Crystal & Space group & Case & expt. & Method & Remark & Result \\
\hline
La2CoSn & R3m, no. 160 & - & - & HSE06 & - & wavenumber of the lowest-lying optical phonon at the Brillouin zone centre (negative if imaginary) 101.0 cm^-1 \\
ZnCd4S2Se3 & R3m & +1% biaxial strain in the (0001) plane & - & PBEsol & without LO-TO splitting & top zone-centre optical mode 288 cm^-1 \\
CsRbK2Au2Sb2 & Pm, no. 6 & biaxially strained by -1.5% in the (001) plane, cell otherwise fixed & - & PBEsol & doubtful & static dielectric constant 13 \\
gamma-titanium monoaluminide & P4/mmm, no. 123 & - & TiAl (L1_0, P4/mmm): density = 3.89 g/cm³; TiAl (tetragonal P4/mmm): a = 2.831, c = 4.067 Å (phase in multiphase Ta-doped Ti-Al alloy, XRD Rietveld refinement) & r²SCAN & - & lattice constant a 2.810 angstrom; unit cell dimension c 4.067 angstrom; ρ 3.870 g/cm^3; mean nearest-neighbour (NN) spacing 2.810 angstrom; average distance from Al to its 12 nearest neighbors 2.832 angstrom \\
SrBiPO6 & P312, no. 149 & - & - & MACE-MPA-0 (machine-learned potential) & - & B0 94 GPa \\
Ca2Au2CoNiP4 & C222 & - & - & r²SCAN & - & ρ 7.202 g/cm^3; mean nearest-neighbour (NN) spacing 2.491 angstrom; lattice constant a 5.759 angstrom; lattice constant b 9.848 angstrom; unit cell dimension c 5.818 angstrom; mean distance between the gold site and the 4 closest atoms 2.449 angstrom \\
LaZnGa & P63/mmc, no. 194 & - & - & AM05 & - & density of states within about 0.2 eV of the Fermi energy 0.758 states/eV per atom \\
RbZnSb & P-6m2, no. 187 & - & - & PET-OMat-S (machine-learned potential) & - & elastic tensor component C44 8.16 GPa; isotropic Poisson ratio (VRH) 0.216; longitudinal sound velocity vl (polycrystalline) 3.182 km/s; speed of sound (shear waves, polycrystal) 1.916 km/s; θD from elastic constants 193.0 K \\
SrCa4CdSe6 & C2/m, no. 12 & (010) in-plane biaxial strain of -2.4% & - & PET-OMat-S (machine-learned potential) & - & mean atomic volume 26 Å³/atom \\
Ga4BAs5 & I-4m2, no. 119 & - & - & r²SCAN+D4 & - & mean atomic volume 21 Å³/atom \\
KCdI2Br & P4/mmm, no. 123 & - & - & vdW-DF-cx & - & density of states within about 0.2 eV of the Fermi energy 0.131 states/eV per atom \\
In5Cl2Br3 & C2/m, no. 12 & - & - & optB88-vdW & doubtful & harmonic mean of the directional hole effective masses 0.320 m_0 \\
TiSnS4 & P3m1, no. 156 & (0001) in-plane biaxial strain of -1% & - & rVV10 & - & strain energy per atom 2.098 meV atom⁻¹; mean in-plane normal stress in the tension-positive convention -1.560 GPa \\
BaCaSnBi & Pmmm & - & - & r²SCAN+SOC & - & E_form -0.7 eV/atom \\
Cd5MgS4Se2 & Pmm2, no. 25 & - & - & LC-ωPBE & - & calculated band gap 7.1 eV \\
AgAu3Al4 & I4mm, no. 107 & - & - & r²SCAN & - & E_form -0.3 eV/atom \\